DFT results

formula, symmetry, system, method, remark, activation energy for fluorine migration by the vacancy mechanism along the most favourable path [eV]
Ba2NiF6, P-3m1, "ion: F, by: vacancy, directions: 1", "r²SCAN+U+rVV10 (on a learned potential's structures, which DFT didn't relax again where its forces were small, with any size correction from that potential's own relaxations)", -, 0.33
PrClF₂, "Pnma, #62", -, "r²SCAN+rVV10 (on a learned potential's structures, which DFT didn't relax again where its forces were small, with any size correction from that potential's own relaxations)", -, 0.12
ZnMnF₄, "P2₁/c, #14", "ion: F, by: vacancy, directions: 1", "r²SCAN+U (on a learned potential's structures, which DFT didn't relax again where its forces were small, with any size correction from that potential's own relaxations)", here with no correction for the supercell's size, 0.20